[r²SCAN] cubic CaO (Fm-3m), in shear on (110) along [1-10], other stresses relaxed (remark: not checked against measurements; approximate; only a few wavevectors were tested): critical true stress σc (phonon instability occurs first) = 8.91 GPa, engineering shear strain γ at first instability = 12.2 %